Crystal & Space group & Theory & m_e* [m₀] \\
\hline
ScGa₂BN₄ & R3m & mTASK & 0.23 \\
K₂CaPbCl₆ & Fm3̄m & LDA & 0.68 \\